First-principles data

Q: What does r²SCAN ΔSCF on r²SCAN+rVV10 geometries give for an N atom (bonded to 2 C and Hf, and to Ti of the surface; N-C 1.47 Å, N-Hf 2.16 Å, N-surface Ti 2.29 Å) of intact adsorbed HfCp(NMe2)3 on clean TiN(100) (at a coverage of 0.86/nm²) (remark: its lab check passed, but had no case like this)?
A: The initial-state part of the N 1s shift (relative to the substrate's own line) is 1.23 eV.